Simulation summary

- the reactant complex of the gas-phase protolysis MoBr4 + CH3OH → Mo(CH3O)Br3 + HBr, triplet: PBE0-D3(BJ)//ωB97X-D3(BJ) (remark: not checked against measurements) 298 K enthalpy referenced to the isolated reactants -64.7 kJ/mol
- m-HfO₂, Si dopant on a Hf site next to a W dopant on a Hf site (SiHf–WHf), total magnetization (μB): 1 for q = +1, 2 for q = 0, metastable minimum for q = +1: HISS (remark: this method missed its lab check) (0/+) CTL above the VBM 3.77 eV, donor ionization energy (0/+) 2.81 eV
- bilayer of a-ZrO₂ on top of a-Al₂O₃, O atom (bonded to 3 Zr at 2.09 to 2.21 Å; 2.5 Å from the defect's centre; 2.7 Å into the amorphous ZrO2 from the interface) at an O vacancy (charge -2; 4.2 Å into the amorphous ZrO2 from the interface) in a stack: DFT-HSE06 (remark: one small model of the interface) ground-state intrinsic atomic orbital charge q_IAO of O -0.82 e
- amorphous Al2O3 on amorphous In3GaZn2O8, O vacancy (charge 0; 0.4 Å into the amorphous Al2O3 from the interface; nearest its centre are Zn at 1.7 Å, Al at 1.8 Å and Zn at 1.8 Å) in a stack: PBEsol on HSE06 geometries (remark: atoms' shifts narrowly missed their lab check; one small model of the interface) defect-induced initial-state O 1s CLS of a single atom at 3.1 Å from the centre of the defect 0.22 eV, defect-induced initial-state O 1s CLS of a single atom at 3.2 Å from the centre of the defect -0.06 eV, defect-induced initial-state Al 2p CLS of a single atom at 3.2 Å from the centre of the defect 0.06 eV, defect-induced initial-state O 1s CLS of a single atom at 3.3 Å from the centre of the defect 0.10 eV, defect-induced initial-state In 3d CLS of a single atom at 3.4 Å from the centre of the defect 0.08 eV
- amorphous indium-zinc oxide (1:5 In:Zn), O atom (bonded to 4 Zn at 1.93 to 2.04 Å), pristine structure from quench run 3: LAK on r²SCAN geometries (remark: such values missed their lab check; a learned potential made the glass) nuclear quadrupole coupling constant C_Q of ¹⁷O 1.69 MHz
- perovskite-phase BaTiO₃ with 1 zinc substituted for titanium and 1 oxygen vacancy for every 8 formula units, zero-stress geometry with Cm symmetry, lowest-energy atomic arrangement found, axes chosen so that a_pc ≤ b_pc ≤ c_pc: PBEsol on r²SCAN+rVV10 geometries (remark: not checked against measurements) mean Z*_aa(Ba) 2.70 e, average Born dynamical charge of Ba along b 2.70 e, average Born effective charge of Ba along the c axis 2.92 e, mean Z*_aa(Ti) 6.28 e, average Born dynamical charge of Ti along b 6.28 e, average Born effective charge of Ti along the c axis 5.46 e
- reaction Rh(acac)(cod)* + O* → Rh(cyclo[CH2CH2CHCHCH2CHCHCH])(acac)* + OH* on Rh(111) precovered with 7.6 O per nm², 1.57 nm² cell, acac: acetylacetonate, cod: 1,5-cyclooctadiene: harmonic transition-state theory on RPBE//rev-vdW-DF2 (remark: the layer rearranges into a higher form than its reference, and a lower one may exist; the layer has a lower arrangement that the search missed; the search may have missed a lower arrangement of the layer; may be too fast, as any rise to the separated fragments isn't counted) log₁₀(k_1/s⁻¹), forward step, per site with θ = 1 for each adsorbed reactant, T = 200 °C -8.8, log₁₀(k_1/s⁻¹), forward step, per site with θ = 1 for each adsorbed reactant, T = 300 °C -5.2, log₁₀(k_1/s⁻¹), forward step, per site with θ = 1 for each adsorbed reactant, T = 400 °C -2.6
- hydroxylated monoclinic ZrO₂ (-111) facet with 4.5 μ-OH groups per nm², N atom (bonded to 2 C and Hf, and to Zr of the surface; one of 2 alike) of intact adsorbed Hf(NEtMe)4, adsorbate coverage of 0.75 per nm²: r²SCAN on r²SCAN+rVV10 geometries (remark: at best metastable, as a reacted form is lower; a bond of the surface opens) atoms-in-molecules (AIM) charge on N in the ground state -1.27 e, atoms-in-molecules (AIM) charge on N with the core vacancy present and its charge counted -1.20 e, adsorbate's uptake of Bader electrons in response to core ionisation (overstates the charge transfer) 0.21, initial-state ΔBE(N 1s) range across like atoms (max − min) 0.09 eV
- gaseous Pt(CH3CH(CH3)O)(CH3)(cod), cod: 1,5-cyclooctadiene: ωB97X-D3(BJ) net dipole moment 4.15 D
- heavily selenium-doped AlP (F-43m, 1.5×10²¹ dopant atoms/cm³ on 6.25% of the phosphorus sites), periodic neutral impurities, r2SCAN lattice of the undoped host, spin-orbit coupling neglected: TASK on r²SCAN geometries (remark: the same calculation in HSE06 missed its lab check) theoretical band-gap change ΔE_g for jellium electron doping of the pure host to the same carrier concentration -0.093 eV, m*_opt (undoped host + jellium, same electron concentration) 0.427 mₑ, bare plasma frequency ω_p of the dopant-free host with equally many electrons in jellium 2.22 eV
- amorphous gallium-zinc oxide (1:5 Ga:Zn), O atom (bonded to 4 Zn; 2.89 Å from the defect) at an O vacancy holding one H (charge -1; as H on metal; the missing O was bonded to 4 Zn; nearest metals Zn at 1.9 Å, Zn at 2.0 Å, Zn at 2.1 Å, Zn at 2.2 Å and Zn at 3.4 Å): LAK on r²SCAN geometries (remark: such values missed their lab check; a learned potential made the glass; it may ionize in a larger cell; metals trap two of the electrons, and in HSE06 such forms are almost never as stable as charge +1) nuclear quadrupole coupling constant C_Q of ¹⁷O 0.71 MHz
- IrO₂ (P4₂/mnm), Re diffusion by exchange with a vacancy, substitutional on the Ir site, paired with an Ir vacancy, chemical potentials limited by the elemental phases or spontaneous vacancy formation, competing compounds neglected: DFT-r2SCAN (remark: this method missed its lab check; a lower path may be missing; diffusion in real samples may be far faster) diffusion activation energy at the equilibrium vacancy concentration under Ir-rich conditions 8.16 eV, diffusion activation energy at the equilibrium vacancy concentration under O-rich conditions 5.30 eV
- alpha-Al2O3 (R-3c), F on O's site next to Hf on Al's site, charge +1, spin 1/2, about C1 symmetry, nucleus: O with 4 Al at 1.83 to 2.01 Å, 3.48 Å from the atom with the most spin: DFT-HSE06 smallest-magnitude principal value of the ¹⁷O hyperfine tensor -15.7 MHz, intermediate-magnitude principal value of the ¹⁷O hyperfine tensor -15.7 MHz, largest-magnitude principal value of the ¹⁷O hyperfine tensor -20.8 MHz, core contribution to the ¹⁷O Fermi contact term 0.86 MHz
- the aqueous cleavage of the Ge-O bond of Ge(OH)3-OGe(OH)3 (a cluster model of GeO2) by H3PO4, no further explicit waters, etchant at 1 mol/L, associative path: LC-ωPBE-D3(BJ)/SMD//B3LYP-D4 (remark: this method missed its lab check) effective activation Gibbs energy at 25 °C (maximum rise above the lowest preceding minimum, reactants included) 36.2 kJ/mol, log10 k (Eyring, per bond, k in s⁻¹, 25 °C, 1 M etchant) 6.4
- Ru (P6₃/mmc), cleavage along a (0001) plane doped with V at Ru sites, V coverage 3.95 atoms nm⁻² or 1 per 4 primitive 1×1 cells, no net cell charge, cleavage through a 2.13 Å interlayer gap: PBEsol on rescaled r²SCAN geometries (remark: the same calculation in r2SCAN missed its lab check; may be of another magnetic state) segregation energy per V atom from the bulk to the relaxed fracture surface (negative for an embrittler) 0.04 eV, relative change in relaxed W_sep vs. the pure crystal 0.4 %
- initially bare 4H-SiC(11-20), after adsorbing 1.9 I per nm², 1.07 nm² cell: r²SCAN+rVV10 number of severed backbonds in the slab cell 0
- near-interface hydrogen interstitial in a-HfO₂/ML-WS₂, 0.4 Å on the monolayer WS₂ side of interface 1, bonded to 1 oxygen at charge +1 but to 1 hafnium at charge -1: HSE06+D3(BJ) (remark: one site in one model; one charge is only metastable; its depth differs with its charge; this method missed its lab check; includes rebonding) total mass-weighted displacement, +1/-1 11.3 amu^½ Å
- aqueous oxidation of an edge SiF₂-Si linkage in an H-terminated 10-atom Si cluster that represents the (100) surface, by H₂O₂ in the presence of the F⁻ ion, 1 mol dm⁻³ preassociated etchant, 3 further water molecules treated explicitly, oxidation in more than one elementary step: ωB97M-V/SMD//B3LYP-D4 (remark: this method missed its lab check; a lower path may exist) gas-phase ΔE_el part of the activation Gibbs energy at 25 °C 98.4 kJ/mol, implicit solvation contribution to the free energy barrier at 25 °C -20.7 kJ/mol, ZPE part of the Gibbs barrier (25 °C) -10.6 kJ/mol, thermal enthalpy term in the activation free energy at 25 °C -0.4 kJ/mol, contribution of the entropy of activation to ΔG‡ at 25 °C (−TΔS‡) -0.3 kJ/mol
- Ir(111) slab, initially bare, with H surface coverage of 15.7 atoms per square nanometre, reaction H(g) → H(surface), lateral cell area of 0.76 nm²: RPBE//r²SCAN+rVV10 (remark: r2SCAN+rVV10 missed its lab check) mean differential reaction energy over the range from zero to this coverage -2.59 eV
- Ruddlesden-Popper phase Ba₄Ti₃O₁₀, (001)-oriented film under -2% biaxial strain, space group Fmm2 (No. 42): r²SCAN+rVV10 (remark: not checked against measurements) average bond length d_av of Ba 2.788 Å, minimum first-shell bond length R_min of Ba 2.749 Å, effective coordination number of Ba 10.5, max. Ba displacement from ideal site 0.05 Å, average bond length d_av of Ti 1.975 Å, minimum first-shell bond length R_min of Ti 1.914 Å
- AlAs (F-43m) with Te replacing 3.12% of the As atoms (6.8×10²⁰ cm⁻³), periodic neutral impurities, r2SCAN lattice of the undoped host, spin-orbit coupling neglected: DFT-r2SCAN (remark: the same calculation in HSE06 missed its lab check) Drude effective mass of the dopant-free host with as many conduction electrons, modelled with rigid bands 0.409 mₑ, unscreened plasmon energy of the undoped host at matched electron density in the rigid-band approximation (RBA) 1.52 eV
- wurtzite-phase AlN(0001) layer between two platinum (111) contacts held at the same potential, 8 cation planes thick, fcc Pt strained to fit the film, abrupt single-domain model, with 1/3 N added for each outermost cation at its top interface, polarized toward the top interface, planes counted from the interface that the polarization points away from: r²SCAN+rVV10 (remark: not checked against measurements; an electrode reconstructed) DOS at the Fermi level in cation layer 7 0.0017 per eV per cation, DOS at the Fermi level in cation layer 8 0.0082 per eV per cation
- AlEt3 adsorbed on fluorinated bixbyite Y2O3(111), with 3.1 bridging F per nm², associative (non-dissociative) adsorption at 0.52 nm⁻²: rev-vdW-DF2//r²SCAN+rVV10 (remark: not checked against measurements; counts from the monomer, though the vapour can be largely dimers) adsorption energy, defined as E(adsorbate/surface) − E(surface) − E(free adsorbate) -2.27 eV
- aqueous cleavage of the Si-Cl bond of Si(SiH3)3-Cl (a cluster model of silicon after a halogen's etch) by HO2⁻ (keeping its O-O bond), associative attack at 1 molar etchant, with 3 more water molecules included explicitly: ωB97M-V/C-PCM//B3LYP-D4 (remark: this method missed its lab check; rough, as its top isn't a saddle) effective activation Gibbs energy at 25 °C (maximum rise above the lowest preceding minimum, reactants included) 20.5 kJ/mol, log10 k (Eyring, per bond, k in s⁻¹, 25 °C, 1 M etchant) 9.2